DFT results

We ran r2SCAN on YScN2 (space group P2/m) and found that its unit-cell edge length a is 5.777 Å, its cell parameter along the b axis is 3.328 Å and its c is 8.146 Å.

We ran PBEsol on K substituting for Sr (12-fold site) in Sr3In11 (space group C2/m) (1 in 6) and found that its unit-cell edge length a is 12.18 Å, its cell parameter along the b axis is 14.29 Å, its c is 4.865 Å, its mean dopant–neighbour distance over the 12 closest atoms is 3.657 Å and its ΔV/V (per-atom volumes) is 0.732 %.

We ran r2SCAN on Cs_{Ba} in scheelite-type barium tungstate (1 out of 4) and found that its unit-cell edge length a is 5.739 Å, its c is 12.78 Å, its mean dopant–neighbour distance over the 8 closest atoms is 2.954 Å and its ΔV/V (per-atom volumes) is 4.186 %.

When MnFe6Co (space group I4/mmm) is calculated with PBEsol, the unit-cell edge length a is 5.570 Å and the c is 5.602 Å.

We ran r2SCAN on Sb_{Se} (site 4 of 4) in Cd3SSe2 (space group P3m1) (8.33% Sb substitution) and found that its unit-cell edge length a is 4.281 Å, its c is 21.19 Å, its mean dopant–neighbour distance over the 4 closest atoms is 2.756 Å and its ΔV/V (per-atom volumes) is 1.041 %.

We ran r2SCAN on TaCo7 (space group Fm-3m) and found that its unit-cell edge length a is 7.173 Å.

We ran r2SCAN on Nb_{Mo} in Mo6GaSi (space group Pm-3) (1 out of 24) and found that its unit-cell edge length a is 4.920 Å, its mean dopant–neighbour distance over the 14 closest atoms is 2.868 Å and its ΔV/V (per-atom volumes) is 0.495 %.

When Ga substituting for B in Mn2Co21B6 (space group Fm-3m) (1 in 6) is calculated with r2SCAN, the unit-cell edge length a is 10.58 Å, the mean dopant–neighbour distance over the 8 closest atoms is 2.286 Å and the ΔV/V (per-atom volumes) is 5.018 %.

We ran r²SCAN+D3(BJ) on Br_{S} (site 1 of 5) in Sn3PtS5Se3 (space group Pm) (1 out of 10) and found that its unit-cell edge length a is 6.409 Å, its cell parameter along the b axis is 3.732 Å, its c is 11.96 Å, its mean dopant–neighbour distance over the 3 closest atoms is 2.860 Å and its ΔV/V (per-atom volumes) is 2.147 %.

We ran r2SCAN on Ga_{Sn} in Pd2AuSn (space group P4/mmm) (1 out of 8) and found that its unit-cell edge length a is 4.154 Å, its c is 3.856 Å, its mean dopant–neighbour distance over the 12 closest atoms is 2.824 Å and its ΔV/V (per-atom volumes) is -1.117 %.

We ran r2SCAN on Hg_{Al} in AuAlS2 (space group C2/c) (12.5% Hg substitution) and found that its unit-cell edge length a is 14.57 Å, its cell parameter along the b axis is 3.623 Å, its c is 6.219 Å, its mean dopant–neighbour distance over the 6 closest atoms is 2.634 Å and its ΔV/V (per-atom volumes) is 2.932 %.

We ran r2SCAN on K_{Sr} in perovskite strontium hafnium sulfide (1 out of 8) and found that its unit-cell edge length a is 7.091 Å, its cell parameter along the b axis is 9.766 Å, its c is 6.740 Å, its mean dopant–neighbour distance over the 8 closest atoms is 3.219 Å and its ΔV/V (per-atom volumes) is 0.204 %.

We ran HSE06 on In3Ga2P2As3 (space group Cm) and found that its unit-cell edge length a is 7.173 Å, its cell parameter along the b axis is 4.142 Å, its c is 17.16 Å, its D_calc is 5.069 g cm⁻³, its ⟨d_NN⟩ is 2.506 Å and its average bond length from Ga to its 4 closest atoms is 2.491 Å.

When VCrMnSi (space group F-43m) is calculated with PBEsol, the unit-cell edge length a is 5.671 Å.

We ran r2SCAN on Sb substituting for Sn (8-fold site) in BaPtSn3 (space group I4mm) (1 in 15) and found that its unit-cell edge length a is 4.948 Å, its c is 11.10 Å, its mean dopant–neighbour distance over the 2 closest atoms is 2.696 Å and its ΔV/V (per-atom volumes) is 0.127 %.

We ran r2SCAN on Hf2CrN3 (space group P-3m1) and found that its unit-cell edge length a is 3.151 Å and its c is 14.89 Å.